DFT results

formula	space group	case	experiment	method	remark	E_surf [J/m^2]
rock salt scandium mononitride(001)	-	film thickness 11.2 Å	-	r²SCAN	doubtful: it includes the strain energy of another functional's geometry	1.34
gold (Au)	Im-3m, cubic	(110) slab, film thickness 11.5 Å	Au (Fm-3m): mean surface energy = 1.39 J/m² (at melting point)	optB88-vdW	-	1.31